Computed values

| Formula | Space group | System | Functional | Energy relative to the unstrained cell [meV/atom] | Uniaxial stress, positive in tension [GPa] |
|---|---|---|---|---|---|
| ScCo₃B₂ | P6/mmm, no. 191 | ε_[112̄0] = +1%, uniaxial | MACE-MPA-0 (machine-learned potential) | 0.918 | 2.877 |